First-principles data

[r2SCAN+rVV10] Ti3HfSi8 (Amm2, no. 38), (100) plane strained biaxially by -2%: DOS near EF (about ±0.4 eV) = 0.238 states/eV per atom